Ag₃InAl₂Te₆ in No. 82, element: Ag by HSE06+D3 -> mean Ag–host binding energy 0.89 eV, volume expansion on Ag insertion, relative to the empty host 38.8 %, energy above the convex hull of competing phases for the host emptied of all silver 204 meV/atom, calculated Eg (Ag fully extracted) 0.00 eV